Computed values

| Crystal | Space group | Case | Functional | Result |
|---|---|---|---|---|
| Sc4InAl | Amm2 | - | HSE | calculated energy gap 0.00 eV |
| SnWS2Se2 | Cm | ultrathin sheet, N = 3 layers | rVV10 | cleavage energy 0.44 J/m2 |